{"compound": "GaTl2LiF6", "space_group": "Fm-3m", "system": "(111) face", "method": "DFT-r2SCAN", "surface energy [J/m²]": 0.25}